DFT results

According to vdW-DF2, the (11-20) surface of HfTaN2 (P-6m2) (9.1 Å film) (remark: doubtful: it includes the strain energy of another functional's geometry) has an E$_{surf}$ of 2.01 J m-2.
At the GGA-PBEsol level, ordered Zn$_{0.75}$Cd$_{0.25}$S (P$\bar{4}$3m, #215) shows an E$_f$ of -0.77 eV per atom.
At the LDA level, a (001)-oriented film of Mg$_2$Zn (about 14 Å thick) shows a workfunction of 3.56 eV.
According to HSE, AlGaO$_3$ (Pm, #6) (remark: doubtful: it includes the strain energy of another functional's geometry) has an energy relative to the composition-weighted average of Al$_2$O$_3$ and Ga$_2$O$_3$ in their R3m forms of 9.262 meV atom⁻¹.